First-principles data

monoclinic HfNi2Si3 (C2/m)
functional: rev-vdW-DF2
density of states within about 0.4 eV of the Fermi level: 0.350 states/eV per atom

tetragonal CeMnSi (P4/nmm), Ga replacing Si, 1/8 substitution
functional: r2SCAN meta-GGA
density of states within about 0.4 eV of the Fermi level: 1.696 states/eV per atom

SrPd6In6 (C2/m), neutral Pd interstitial, 26-atom cell
functional: HSE06 hybrid DFT
density of states within about 0.4 eV of the Fermi level: 0.360 states/eV per atom

cubic Fe13Ge3 (Pm-3m), Pd replacing Fe (site 4 of 4), with 7.69% palladium
functional: r2SCAN meta-GGA
density of states within about 0.4 eV of the Fermi level: 0.598 states/eV per atom
spin polarisation near the Fermi level: -41.88 %
net spin moment of the cell: 31.25 μB
largest spin moment on one atom: 2.975 μB

monoclinic Au3Ag4In5 (Cm)
functional: vdW-DF2
density of states within about 0.4 eV of the Fermi level: 0.285 states/eV per atom

Au2Cu2Sn (I4mm)
functional: HSE06 hybrid DFT
density of states within about 0.4 eV of the Fermi level: 0.238 states/eV per atom

tetragonal RhCu2In (P4/mmm), Hg replacing In, 1/8 substitution
functional: BEEF-vdW
density of states within about 0.4 eV of the Fermi level: 0.289 states/eV per atom

orthorhombic SrPtCuAl5 (Imm2), neutral interstitial Al, simulation box of 32 atoms
functional: DFT (PBEsol)
density of states within about 0.4 eV of the Fermi level: 0.302 states/eV per atom

SrRh2Sn2 (P4/nmm), neutral Sr vacancy, 30-atom cell
functional: SOGGA
density of states within about 0.4 eV of the Fermi level: 0.560 states/eV per atom

monoclinic Ca3Ag2Zn (C2/m), Li replacing Ag, 1/8 substitution
functional: r2SCAN meta-GGA
density of states within about 0.4 eV of the Fermi level: 0.691 states/eV per atom

Lu4CS3 (Cmmm)
functional: DFT (PBEsol)
density of states within about 0.4 eV of the Fermi level: 0.252 states/eV per atom

orthorhombic Ir5In3 (Cmmm), neutral vacancy on the In sublattice (next to 4 In and 8 Ir), simulation box of 32 atoms
functional: r2SCAN meta-GGA
density of states within about 0.4 eV of the Fermi level: 0.893 states/eV per atom